First-principles data

With r²SCAN+rVV10, we obtain for AuClP [#12] (spin-paired calculation) a crystallographic density Dx of 5.98 g/cm³ and a cohesive energy per atom of 3.24 eV per atom.
With G0W0 from r²SCAN, before the exciton, we obtain for RbBe2(BO3)F2 [R32] a theoretical G0W0 band gap without excitonic effects of 9.89 eV.
With r2SCAN meta-GGA, we obtain for SiTa₇ [#10] a formation energy per atom of -0.21 eV per atom.
Calculations on Au₂Ga₂O₄Si [#1] with r2SCAN meta-GGA yield a cell volume per atom of 14.2 Å3/atom.
Calculations on KNbO₂ [#194] with HSE06 hybrid DFT yield a theoretical Eg^dir of 2.28 eV and a bandgap calculated with spin–orbit coupling (SOC) of 1.88 eV.
Calculations on NNbZn [#25] with r2SCAN meta-GGA yield a crystallographic density Dx of 7.84 g/cm³, an energy relative to competing phases of 37 meV/atom, a cohesive energy per atom of 5.09 eV per atom and a density of states at the Fermi level of 0.15 per eV per atom.
Calculations on MoO₆W [#14] with r²SCAN+U yield a formation energy per atom of -2.05 eV per atom.
Calculations on Fe₄NaSb₁₂ [#1] with r2SCAN meta-GGA yield a crystallographic density Dx of 6.81 g/cm³, an energy relative to competing phases of 203 meV/atom, a cohesive energy per atom of 2.81 eV per atom and a density of states at the Fermi level of 0.43 per eV per atom.
With r2SCAN meta-GGA, we obtain for the F₂₄Ga₄Mg₄NORb₃ (112̄) surface [#8] (remark: perhaps lowered by a distortion) an E_surf of 0.50 J/m2.
Calculations on Re(NH₃)₂O(OH)₂·2H₂O [#14] with HSE06 hybrid DFT yield a theoretical band gap of 2.05 eV.
With r²SCAN+U, we obtain for Zn5Fe18O32 [I-4] a formation energy per atom of -1.67 eV per atom.
Calculations on CoPd2HfO6 [C2/m] with r²SCAN+U yield a formation energy per atom of -1.69 eV per atom.
With r2SCAN meta-GGA, we obtain for Fe₂ScSn [#139] a largest local moment of 2.51 Bohr magnetons, a saturation magnetization of 0.00 T, an absolute value of the spin polarization at EF of 0.00 % and an energy of the lowest non-ferromagnetic order relative to the ferromagnetic state of -12.1 meV per magnetic atom.
Calculations on AlP₄Ti₃ [#156] with r²SCAN+rVV10 yield a crystallographic density Dx of 3.69 g/cm³, an energy relative to competing phases of 68 meV/atom, a cohesive energy per atom of 5.20 eV per atom and a density of states at the Fermi level of 0.35 per eV per atom.
With r²SCAN+U, we obtain for Cs4Li2Cu4NiAlF24 [P2/m] (remark: the magnetic order is undecided) a largest local moment of 1.21 Bohr magnetons, a saturation magnetization of 0.02 T and an energy of the lowest non-ferromagnetic order relative to the ferromagnetic state of -57 meV per magnetic atom.
With r2SCAN meta-GGA, we obtain for Ag₂O₄RuZn [#12] a cell volume per atom of 11.8 Å3/atom.